Computed values

Crystal  Space group  Case  Functional  Result
ZnGaPS  R3m  -  phonons at Γ and the response to a field (r2SCAN+rVV10)  total (electronic + ionic) dielectric constant passed to AMSET 9.9; effective polar phonon energy 44 meV
Cu3GeSe4  I-42m  (001) face  r2SCAN+rVV10  surface formation energy 0.66 J/m^2